Ta-doped InGaZnO4 (R3m, 11.1% of Ga sites substituted, 1.4×10²¹ cm⁻³), layered Ga/Zn ordering, periodically repeated neutral impurities, r2SCAN lattice of the pure host crystal, spin-orbit coupling not included / HSE06 on r²SCAN geometries (remark: not checked against measurements) / EF − E_CBM: 1.914 eV
K atom inserted into amorphous SiBCN containing 8% H, net charge +1, mean of the cells / r²SCAN (remark: the glass is a bond-switching model) / K Bader charge, transition-state configuration of migration: 0.83 e / net spin moment at the transition state of migration: 0 Bohr magnetons / NN distance of K (migration transition state, TS): 2.45 Å / strain energy of the amorphous host at the migration saddle point: -0.18 eV
the gas-phase ion-pair formation e⁻ + Ir(iPr-amd)(CO) → Ir(iPr-amd)⁻ (rearranged) + CO⁺ + e⁻, iPr-amd: N,N'-diisopropylacetamidinato / PBE0-D3(BJ)//ωB97X-D3(BJ) (remark: not checked against measurements; includes a large, rough spin-orbit shift; a ground state's spin is unsure) / thermochemical onset at 0 K: 16.65 eV
B-doped wurtzite AlN with B on 25% of cation sites, zero stress, single Al36B12N48 SQS, lowest-energy unconstrained switching path found, 48 f.u. reversed / r²SCAN+rVV10 (remark: not checked against measurements) / ferroelectric switching energy barrier: 64.2 meV per formula unit
CH_ad on the Si-terminated (112) facet of tetragonal MoSi2 in the presence of 7.3 preadsorbed silicon atoms per nm², periodic surface cell of 1.24 square nanometres / rev-vdW-DF2 (remark: this method missed its lab check on clean surfaces; the surface itself rearranges; the search may have missed a lower arrangement of the layer) / ΔE_ads relative to the clean surface (positive = weaker adsorption): 0.34 eV
the reaction SiH* → H* + Si* on Rh(111) precovered with 7.9 CO per nm², 1.01 nm² cell / RPBE//rev-vdW-DF2 (remark: the barrier may be too high, as the path starts above the reactants' lowest state; the clean surface's value is doubtful) / ΔEa,app (covered − clean), with gas-phase reference states: 0.71 eV
3C-SiC (space group F-43m), interstitial H, charge -1, no free-carrier scattering / HSE06 (partly with r²SCAN force constants) + T-matrix and Boltzmann transport (remark: the same calculation in r2SCAN missed its lab check on dopants that give free carriers; the defect's scattering is probably a little low; may not be converged in the phonon mesh) / lattice thermal conductivity (LTC) with 1 × 10^17 defects/cm^3 at T = 300 K: 541 W/m-K / lattice thermal conductivity (LTC) with 1 × 10^18 defects/cm^3 at T = 300 K: 534 W/m-K / κ_lat(300 K) at a defect concentration of 1×10¹⁹ cm⁻³: 489 W/m-K / lattice thermal conductivity at 300 K for a defect concentration of 1 × 10²⁰ cm⁻³: 346 W/m-K / κL at 300 K with 1 × 10²¹ defects/cm³: 183 W/m-K
BN (space group P63mc), shear displacement of 1/3[2-1-10] across the (0001) slip plane, slip between the widely spaced atomic planes (shuffle) / LDA on r²SCAN geometries (remark: not checked against measurements) / unstable stacking fault energy γ_usf with relaxation only normal to the slip plane: 7457 mJ/m²
isolated slab with 8 metal-atom layers built from bulk P42/nmc HfO2 in the (101) orientation, 3.6 × 3.6 × 5.2 Å cell setting, bare surfaces, lateral lattice parameters relaxed, areas from the unrelaxed slab / r²SCAN+rVV10 (remark: not checked against measurements) / energy of the parent bulk crystal relative to the bulk monoclinic (P21/c) phase: 127.8 meV per cation
wurtzite GaN, substitutional Ag impurity at the Ga site, charge-state-specific ground-state geometry / HSE (remark: a doubtful electronic state; it may have changed its form; not checked against measurements) / formation energy at -2% (001) biaxial strain relative to the unstrained crystal, charge state -1, Fermi level at the valence band maximum: 153 meV / ΔE_form (-1% strain, uniaxial stress ∥ [100], q = -1, EF at VBM, most stable orientation): 7 meV
gas-phase reaction Al(acac)I2 → Al(CH3C(O)CHC(CH2)O)I2 + H, acac: acetylacetonate / ωB97M(2)//PBE0-D3(BJ) (remark: not checked against measurements) / ΔH_rxn at 298 K: 396.6 kJ mol⁻¹
vacancy-compensated Er-doped Pca2₁ ZrO2, Er on 6.25% of cation sites and vacancies on 1.56% of O sites, (001) film, equibiaxial strain -2%, one SQS realization, cell contents Zr30Er2O63 / r²SCAN (remark: not checked against measurements) / unit-cell edge length a: 5.189 Å / cell length b: 4.985 Å / unit-cell parameter c: 5.192 Å